Simulation summary

Formula & Space group & Theory & Result \\
\hline
CoCuSb & P4/nmm & r2SCAN & calculated band gap 0.00 eV \\
Fe2CoIr3 & Cmmm & r2SCAN & magnetic moment 0.00 μB per atom \\
NaIrTl2H6 & P-3m1 & r2SCAN & electron density of states mass 1.8 m_e; effective density of conduction states at 300 K 6.1e+19 per cm³; distance to the next conduction band 1.28 eV; hole mass 2.9 m_e; hole density of states mass 8.1 m_e; effective density of valence states at 300 K 5.8e+20 per cm³ \\
RaGa2Po4 & I422 & HSE06 & calculated band gap 0.52 eV \\
HfTi2Se & Cmcm & r2SCAN & reflectance (450 nm) 48 %; reflectance (550 nm) 51 %; reflectance (633 nm) 53 %; reflectance (650 nm) 53 % \\
BaIrZn3 & Imma & r2SCAN & states at the Fermi level 0.37 per eV per atom \\
Rb2Pb2Ti2O7 & P-3m1 & r2SCAN shifted to the HSE06 gap with spin–orbit coupling & onset of direct absorption at 1 per μm 4.26 eV; calculated onset above band gap 0.16 eV; onset of direct absorption at 10 per μm 4.55 eV; direct absorption at 589 nm 0.00 per μm; efficiency of an ideal solar cell 0.5 μm thick by direct absorption 0.0 % \\
RbPt2Te3 & R-3m & r2SCAN+rVV10 & formation energy -0.65 eV per atom \\
KSmP4O12 & C2/c & r2SCAN & electron effective mass 0.53 electron masses \\
Cs3CoI5 & Pnma & r2SCAN+U+rVV10 & electrons per atom (filled shells, Cs 5p) 6.0; band centre from the valence band top (filled shells, Cs 5p) -7.28 eV; electrons per atom (filled shells, Co 3d) 7.4; band centre from the valence band top (filled shells, Co 3d) -3.66 eV; electrons per atom (filled shells, I 5p) 5.6; band centre from the valence band top (filled shells, I 5p) -1.08 eV \\
In7Bi & Fm-3m & r2SCAN & mean Bader charge (In) 0.04 e; mean Bader charge (Bi) -0.28 e \\
YRuIn & P-62m & r2SCAN & formation energy -0.40 eV per atom \\
CoIrGa2 & Fm-3m & r2SCAN & plasma frequency 4.83 eV; rms Fermi velocity 6.77 ×10⁵ m/s; resistivity times mean free path 14.9 ×10⁻¹⁶ Ω m² \\
SrNp4O12 & C2/m & r2SCAN+U & volume 17.2 Å³ per atom \\
Ni2AuGa2 & P4/mbm & r2SCAN & nearest neighbours (Ni–Ga) 2.46 Å; nearest neighbours (Au–Ga) 2.65 Å \\
Sr3TiGe2O9 & P-3m1 & r2SCAN & bulk over shear modulus 1.49; longitudinal sound speed 7.89 km/s; transverse sound speed 4.70 km/s; mean sound speed 5.20 km/s; Debye temperature 690 K; minimum lattice thermal conductivity 1.9 W/(m K) \\